Calculated properties

Q: What does DFT-r2SCAN give for a native B interstitial (B<sub>i</sub>) in c-boron nitride (overall spin moment 0 μB when the defect charge is +1, 1 μB when it is 0, metastable arrangement when it is 0) (remark: other motions may carry the capture; such barriers missed their lab check, and real ones can be far lower)?
A: The nonradiative electron capture barrier in the Marcus approximation, charge state +1 before capture is 0.10 eV.

Q: What does r2SCAN+rVV10 give for the band of the Mo-O stretch of O bonded to Mo (one mode per cell) at the reacting site after the step O-H* + O-MoOCl3* → (O)2MoOCl2* + HCl (earlier: MoOCl4 binds at O-H and loses Cl as HCl) on amorphous SiO2 with 4.1 OH per nm² (1.5 nm² cell) (remark: such values missed their lab check in r2SCAN+rVV10; one small patch, and a learned potential made the glass; the product may have lower forms)?
A: The harm. freq. is 1062 cm-1 and the harmonic frequency with H replaced by D is 1063 cm-1.

Task: estimate the RPBE on r2SCAN geometries result for Li replacing Ta (LiTa) in tantalum nitride (P-62m, no. 189) (lowest-energy inequivalent site, rich limits bounded by the elemental phases or spontaneous vacancy formation, competing compounds not considered) (remark: not checked against measurements; may not be converged with the cell's size).
Answer: defect formation energy of dissolved Li, Ta-rich chemical potentials, bulk Li reference 0.36 eV and defect formation energy of dissolved Li, N-rich chemical potentials, bulk Li reference -1.61 eV

Task: estimate the DFT-r2SCAN result for a Ga atom (bonded to 4 O; to 5 O without the defect; 1.84 Å from the defect) at an O vacancy (charge 0; the missing O was bonded to 3 Ga; nearest metals Ga at 1.6 Å, Ga at 1.8 Å, Ga at 2.1 Å, Ga at 3.1 Å and Ga at 3.3 Å) in amorphous Ga2O3 (remark: such values missed their lab check; a learned potential made the glass).
Answer: ⁷¹Ga QCC (C_Q) -4.9 MHz and quadrupolar asymmetry parameter η<sub>Q</sub> 0.82

Task: estimate the B3LYP-D4/C-PCM with no outer waters result for aqueous [Cu(C6H5N3)2(H2O)]⁺ (T-shaped, singlet, ligand bound by 2 ring N, protonated at ring N ×2; ligand, in any protonation state: benzotriazole).
Answer: highest harmonic vibrational frequency 3827 cm-1

Task: estimate the DFT-r2SCAN result for the V_Al–Br complex in IrAl (Pm-3m, no. 221) (Br coordinated by 8 Ir and 6 Al) (remark: the real crystal is probably full of vacancies, unlike this ideal one).
Answer: energy quantum of the softest of the three localised bromine vibrations with the host held fixed 20 meV, intermediate ħω of the three localized Br modes in a rigid host lattice 20 meV and highest vibrational mode energy ħω of Br (host atoms fixed) 20 meV

Task: estimate the binary-encounter-Bethe (BEB) theory on Hartree-Fock orbitals with an ωB97M-V threshold result for gaseous W(O)Et4 (name: tetraethyloxotungsten) (remark: not checked against measurements).
Answer: total electron impact ionisation cross-section at 70 eV 27.9 Å², total electron impact ionisation cross-section at 100 eV 27.3 Å², total electron impact ionisation cross-section at 200 eV 21.8 Å², total electron impact ionisation cross-section at 500 eV 12.9 Å² and total electron impact ionisation cross-section at 1000 eV 7.81 Å²

Q: What does DFT-HSE06 give for F on O's site next to Hf on La's site in hexagonal La2O3 (P-3m1) (charge -1, spin 1/2, on the O site with 6 La at a mean 2.73 Å, about C1 symmetry, nucleus: La with 7 O at 2.30 to 2.90 Å, 3.7 Å from the atom with the most spin) (remark: the cell is far too small for this state)?
A: The N↑ − N↓ in the atom's Voronoi cell is 0.093 electrons, the net s-electron spin within the atom's projector augmented-wave sphere is 0.001 electrons, the integrated p spin density inside the atomic PAW sphere is 0.004 electrons, the integrated d spin density inside the atomic PAW sphere is 0.037 electrons and the f component of the site's PAW-sphere spin magnetisation is 0.008 electrons.